Calculated properties

crystal, symmetry, system, method, remark, substitution energy [eV]
AA-stacked graphite (carbon), -, "substitutional B impurity, 1 in 36", r2SCAN meta-GGA, doubtful: it includes the strain energy of another functional's geometry, 1.15
MoW6Nb, Cmmm, "Cr substitutional on W (site 2 of 3), 1 in 24", r2SCAN+rVV10, -, 0.65
B2 GaCo, Pm-3m, "Au substitutional on Co, 1 in 16", rev-vdW-DF2, doubtful: it includes the strain energy of another functional's geometry, 1.52
Ca2Ni3P4, P-4m2, "Pt substituting for Ni (site 1 of 3), 1 in 12", PET-OMat-S (machine-learned potential), -, 0.22
ZnPdTi2, F-43m, "In substitutional on Zn, 1 in 8", r2SCAN meta-GGA, -, -0.28
C54 titanium disilicide, -, "Pb substitutional on Si, 1 in 24", BEEF-vdW, doubtful: it includes the strain energy of another functional's geometry, 2.80
Zn2SSe, Cm, "Te substituting for S (site 1 of 3), 1 in 9", HSE06 hybrid DFT, doubtful: it includes the strain energy of another functional's geometry, 0.83
In2Ga3AlAs6, P2, "Mg substituting for Ga (site 1 of 2), 1 in 6", r2SCAN meta-GGA, -, 0.27
Ag3NO3Se, R3c, "Ge substitutional on O, 1 in 12", r2SCAN meta-GGA, -, 1.63
Cs2GeAs2, Ibam, "Se substitutional on As, 1 in 12", MACE-MPA-0 (machine-learned potential), -, -1.05
carborundum, P3m1, "Ni substitutional on Si (site 5 of 5), 1 in 35", GGA-PBEsol, -, 4.42
GaMg8, I4/mmm, "Cd substitutional on Ga, 1 in 8", HSE06 hybrid DFT, -, 0.11
Zn5HgSe3Te3, P3m1, "S substitutional on Se (site 2 of 3), 1 in 12", DFT-LDA, -, -0.26
Hg3CdSTe3, Amm2, "Sb substitutional on S, 1 in 4", HSE06 hybrid DFT, -, 1.20
digallium pentatelluride, I4/m, "Cu substitutional on Te (4-fold site), 1 in 20", HSE06 hybrid DFT, -, 0.42
rock-salt hafnium(III) nitride, Fm-3m, "Pt substitutional on Hf, 1 in 16", MS-PBEl, doubtful: it includes the strain energy of another functional's geometry, 5.15
Al5ZnS8, F-43m, "Cl substitutional on S (next to 3 Al and 1 Zn), 1 in 32", r2SCAN meta-GGA, -, 0.79
Ga2Se5, I4/m, "Sn substitutional on Ga, 1 in 8", r2SCAN+D3(BJ), -, 1.59
Sn2Ir2Ba, Cmme, "Pt substitutional on Ir (4-fold site), 1 in 12", HSE06 hybrid DFT, -, -0.59
LiCoSO4F, P-1, "Bi substituting for Co (site 1 of 2), 1 in 4", AM05, doubtful: it includes the strain energy of another functional's geometry, -0.18
TiHfN2O, I4mm, "Zr substitutional on Ti, 1 in 5", GGA-PBEsol, -, -0.47
CaCo2SiGe, I4mm, "Sn substituting for Si, 1 in 5", HSE06 hybrid DFT, doubtful: it includes the strain energy of another functional's geometry, 1.46
TaW3S3Se5, P1, "Bi substituting for W (next to 1 S and 5 Se), 1 in 6", PET-OMat-S (machine-learned potential), doubtful: it includes the strain energy of another functional's geometry, 4.75
MnCrVTi, P4mm, "W substitutional on Mn, 1 in 8", PET-OMat-S (machine-learned potential), -, 1.01